DFT results

At the DFT-r2SCAN level, Pd₁₆TaIn₁₅ (Fm-3m, no. 225) shows a density of states within about 0.4 eV of the Fermi level of 0.404 states/eV per atom.
According to DFT-HSE06, a (100)-oriented film of Sr₂RhCuO₆ (thickness of about 10 Å, with substitution of the outermost O by C) (remark: doubtful: the k-points may have missed a band edge, or a crossing of bands) has an ionization energy of 4.98 eV.
According to rVV10, a neutral platinum monovacancy in SnPtSe₄ (P-3m1, no. 164) (48-atom host supercell) has a density of states within about 0.4 eV of the Fermi level of 0.268 states/eV per atom.
According to SevenNet-0 (machine-learned potential), the (11-20) surface of CaNiSi2 (P63/mmc) (3.8 Å film) has a surface energy of 0.91 J/m2.
According to DFT-r2SCAN, a neutral strontium-on-barium antisite (next to 4 Ba and 4 Sr) in Ba₅Sr₄ (I4/mmm, no. 139) (27-atom host supercell) has a mean outward shift of the defect site's first shell of neighbours of -0.014 Å and a largest shift of a host atom of 0.032 Å.
According to DFT-PBEsol, a (0001) film of Ni2Sn3 (about 11 Å thick, with Co for the outermost Ni) (remark: doubtful) has a largest spin moment on one atom of 1.164 μB.
At the HISS+SOC level, the (110) surface of Pb2HgF6 (Immm) (10.0 Å film) shows a calculated smallest direct gap of 5.039 eV.
At the DD-r2SCANH level, In₄Te₂SeS (R3m, no. 160) shows a calculated widest gap near the Fermi level of 1.133 eV and a calculated gap between filled and empty levels of 1.133 eV.
According to DFT-r2SCAN, Pt₅Ni₄(1 1 0) (I4/mmm, no. 139) (film 5.7 angstroms in thickness) has a density of states within about 0.2 eV of the Fermi level of 1.175 states/eV per atom, a spin polarisation near the Fermi level of -57.24 % and a largest spin moment on one atom of 1.050 μB.
At the DFT-r2SCAN level, Ba₄PtP (C2/c, no. 15) shows a density of states within about 0.4 eV of the Fermi level of 0.780 states/eV per atom.
At the DFT-HSE06 level, a neutral Te vacancy in Cu2MoTe4 (I-4) (35-atom cell, from the pure elements) (remark: doubtful: it includes the strain energy of another functional's geometry) shows a formation energy of 2.38 eV.
At the DFT-HSE06 level, VRh₅(0 1 0) (Cmmm, no. 65) (film 22.5 angstroms in thickness) (remark: doubtful: it includes the strain energy of another functional's geometry) shows a surface energy of 2.31 J/m2.
According to DFT-PBEsol, AgNO₃(0 0 1) (P2₁2₁2, no. 18) (film 10.2 angstroms in thickness) has an electron affinity of 4.39 eV.
According to DFT-r2SCAN, Bi₃Sb₂Te₂(1 0 0) (C2/m, no. 12) (film 14.4 angstroms in thickness) has a surface energy of 0.16 J/m2.
According to DFT-HSE06, a neutral chlorine monovacancy in Li₂TlBiCl₆ (R-3, no. 148) (30-atom host supercell) has a calculated widest gap near the Fermi level of 1.777 eV, a calculated gap between filled and empty levels of 1.699 eV, a net spin moment of the cell of 1 μB and a largest spin moment on one atom of 0.381 μB.
At the r2SCAN+D3(BJ)-ATM+SOC level, Ba₃Pd₄Zn₄ (I-42m, no. 121) shows a density of states within about 0.4 eV of the Fermi level of 0.525 states/eV per atom.
According to DFT-r2SCAN, LaCoRhPt₃ (Imma, no. 74) (remark: not the ground state) has a bulk modulus of 167 GPa.
At the DFT-r2SCAN level, neutral lithium in an interstitial position in NaLa₂IrO₆ (P2₁/c, no. 14) (40 atoms per supercell, pure elements as reference) shows a formation energy of -1.28 eV.
According to HSEsol, a substitutional aluminum impurity at the silicon site (site 1 of 4) in TiSi₂C₃ (Cm, no. 8) (1 out of 16) (remark: doubtful: the cell isn't fully relaxed) has a calculated widest gap near the Fermi level of 1.302 eV, a calculated gap between filled and empty levels of 0.798 eV, a net spin moment of the cell of 1 μB and a largest spin moment on one atom of 0.372 μB.
At the DFT-r2SCAN level, Cu4Zn2SiGeSe6Te2 (Pm) shows a volume of 22.8 Å³/atom.
At the DFT (LDA) level, a substitutional antimony impurity at the selenium site (3-fold site) in a sheet of ZrSe₃ (dopant: Sb, 16.7%) (remark: doubtful: the cells may differ in a second way, such as a distortion that only some of them made, so their differences needn't come from the stated change) shows a work function of 5.31 eV.
According to DFT-HSE06, a (100)-oriented film of LaIrSn₃ (~10 Å thick, indexed on the ordered crystal's axes, outermost Sn replaced by Ge) has a density of states within about 0.2 eV of the Fermi level of 0.440 states/eV per atom.
At the DFT (LDA) level, Fe₂AlSi(1 1 0) (P4/mmm, no. 123) (film 3.9 angstroms in thickness) shows a net magnetic moment of 0.84 μB/atom.
At the DFT-PBEsol level, Ga₂GeO₅ (C2/c, no. 15) shows a bulk modulus of 164 GPa.